Simulation summary

K3CmSb2O6 [No. 164] was studied in DFT-r2SCAN, where its energy above the ground-state hull equals 0.0 meV atom⁻¹, its cohesive energy (E_coh) equals 4.47 eV per atom, its theoretical density equals 5.02 g/cm3, its total magnetic moment equals 0.00 μB per formula unit and its DFT+SOC formation energy equals -2.087 eV per atom. Within DFT-r2SCAN, PtRhRuNb [No. 47] is found to have an average Bader charge of Nb of 1.52 e, an average Bader charge of Ru of -0.23 e, an average Bader charge of Rh of -0.41 e and an average Bader charge of Pt of -0.89 e. Within DFT-r2SCAN, Zn5MoZr6 [No. 65] is found to have a reflection dip wavelength λ_dip of 720 nm and a reflectivity at the dip of 52 %. Within r2SCAN+rVV10, Cs3Ac2ScS6 [C2/m] is found to have an energy above the ground-state hull of 40 meV atom⁻¹, a cohesive energy (E_coh) of 4.82 eV per atom, a theoretical density of 4.79 g/cm3 and a DFT+SOC formation energy of -2.092 eV per atom. Within r2SCAN shifted to the HSE06 gap, lutetium tungstate [No. 15] is found to have a photon energy at which the direct absorption coefficient reaches 1 μm⁻¹ of 5.39 eV, a calculated absorption onset energy minus bandgap of 0.15 eV, a photon energy at which the direct absorption coefficient reaches 10 μm⁻¹ of 5.58 eV, an optical absorption coefficient for vertical transitions at a wavelength of 589 nm of 0.00 per μm and an ideal PCE at 0.5 μm absorber thickness (direct transitions only) of 0.0 %. molybdenum(III) fluoride [No. 221] was studied in DFT-HSE06, where its calculated smallest direct gap equals 4.09 eV. CeLaBr5 [No. 11] was studied in DFT-HSE06, where its calculated smallest direct gap equals 1.32 eV. RhLa3O7 [No. 63] was studied in DFT-r2SCAN, where its magnetic moment per atom equals 0.18 μB/atom. Within DFT-r2SCAN, In2Pd3RhLa2 [No. 156] is found to have an intraband plasma frequency of 4.16 eV, a v_F,rms of 5.42 ×10⁵ m/s, a ρ_0λ product of 16.1 ×10⁻¹⁶ Ω m², a lowest Drude plasma frequency of 3.02 eV, a maximum plasma energy ħω_p of 4.62 eV and a best-axis ρλ of 13.4 ×10⁻¹⁶ Ω m². Y2La [No. 164] was studied in DFT-r2SCAN, where its compression modulus equals 33 GPa. TaCsI6 [No. 15] was studied in r2SCAN+rVV10, where its hole effective mass along [100] equals 0.43 mₑ, its effective mass of holes in the b direction equals 1.9 mₑ and its effective hole mass along the ab-plane normal equals 18 mₑ. Sr2GaRuO6 [Fm-3m] was studied in DFT-r2SCAN, where its shortest Ru–O bond length equals 1.94 Å, its shortest Ga–O bond length equals 1.96 Å and its shortest Sr–O bond length equals 2.76 Å. Rb8Sb2Se [No. 71] was studied in r2SCAN+rVV10, where its elastic tensor component C11 equals 27.4 GPa, its elastic tensor component C12 equals 10.0 GPa, its elastic tensor component C13 equals 5.2 GPa, its elastic tensor component C22 equals 20.8 GPa, its elastic tensor component C23 equals 11.2 GPa and its elastic tensor component C33 equals 19.0 GPa. Within r2SCAN shifted to the HSE06 gap with spin–orbit coupling, KBiIn2Cl6 [R3] is found to have a photon energy at which the direct absorption coefficient reaches 1 μm⁻¹ of 2.94 eV, a calculated absorption onset energy minus bandgap of 0.07 eV, a photon energy at which the direct absorption coefficient reaches 10 μm⁻¹ of 3.85 eV, an optical absorption coefficient for vertical transitions at a wavelength of 589 nm of 0.00 per μm and an ideal PCE at 0.5 μm absorber thickness (direct transitions only) of 4.9 %. Within r2SCAN+rVV10, HgGeSe [Pmn21] is found to have an electron occupation of the 5d subshell per mercury atom of 10, a centre of gravity of the occupied Hg 5d states with respect to the top of the valence band of -6.18 eV, an electron occupation of the 4s subshell per germanium atom of 1.8, a centre of gravity of the occupied Ge 4s states with respect to the top of the valence band of -7.11 eV, an electron occupation of the 4p subshell per germanium atom of 2.2 and an electron occupation of the 4p subshell per selenium atom of 4.3. Co6ZnAs4 [P-6m2] was studied in DFT-r2SCAN, where its heat of formation equals -0.04 eV per atom. Within DFT-r2SCAN, silicon(IV) oxide [No. 13] is found to have an electron occupation of the 3p subshell per silicon atom of 0.9, a centre of gravity of the occupied Si 3p states with respect to the top of the valence band of -4.57 eV, an electron occupation of the 2p subshell per oxygen atom of 5.2 and a centre of gravity of the occupied O 2p states with respect to the top of the valence band of -2.70 eV. sillenite Bi12GeO20 was studied in DFT-HSE06, where its calculated smallest direct gap equals 3.97 eV, its calculated band gap including spin-orbit coupling equals 3.28 eV and its calculated minimum direct band gap with spin-orbit coupling equals 3.55 eV. As measured, it has an optical gap of 3.0 eV (absorption edge, approximate). Within DFT-r2SCAN, HfCoRh4Zn2 [P4/mmm] (remark: metallic, and in good metals electrons carry most of the heat) is found to have a bulk-to-shear modulus ratio of 2.57, a longitudinal elastic wave velocity (v_l) of 5.19 km/s, a shear-wave speed c_s of 2.63 km/s, a Debye-averaged speed of sound of 2.94 km/s, a Debye temperature of 363 K and a minimum lattice thermal conductivity of 0.99 W/m·K. Au2Ba7N2 [No. 12] was studied in DFT-r2SCAN, where its ⟨V_Bader⟩(Ba) equals 45.2 Å3, its ⟨V_Bader⟩(Au) equals 57.7 Å3 and its ⟨V_Bader⟩(N) equals 25.6 Å3. Cr2S2BrCl [No. 25] was studied in r2SCAN+rVV10, where its energy above the ground-state hull equals 2 meV atom⁻¹, its cohesive energy (E_coh) equals 3.92 eV per atom and its theoretical density equals 3.72 g/cm3. Within DFT-HSE06, Cs3NaU3S8 [R-3m] is found to have a calculated smallest direct gap of 2.37 eV. Within DFT-r2SCAN, Ir5Ru2Mn [No. 139] is found to have an avg. Im ε_inter for λ from 800 to 2500 nm of 103. AlZn2CuSe4 [No. 121] was studied in DFT-r2SCAN, where its shear modulus μ equals 30.8 GPa, its Young's modulus of elasticity equals 80.3 GPa, its Poisson's ratio (μ) equals 0.30, its theoretical density equals 5.03 g/cm3, its bulk modulus under hydrostatic loading equals 68.3 GPa and its universal elastic anisotropy index equals 0.80.